1. interstitial-type H defect near the boundary of non-crystalline Al2O3 on non-crystalline SiO2, depth of 5.1 Å in amorphous SiO2 from interface 1, 1 O neighbor(s) in charge state +1, 1 Si neighbor(s) in charge state -1: hybrid DFT (HSE06) (remark: one site in one model; a metastable level; its depth differs with its charge; this method missed its lab check) +1/0 CTL referenced to the VBM of amorphous Al2O3 5.04 eV, thermodynamic transition level (+1/0), energy below the conduction band minimum of amorphous Al2O3 0.40 eV, +1/0 CTL referenced to the VBM of amorphous SiO2 5.55 eV, thermodynamic transition level (+1/0), energy below the conduction band minimum of amorphous SiO2 1.92 eV, 0/-1 CTL referenced to the VBM of amorphous Al2O3 2.43 eV, thermodynamic transition level (0/-1), energy below the conduction band minimum of amorphous Al2O3 3.01 eV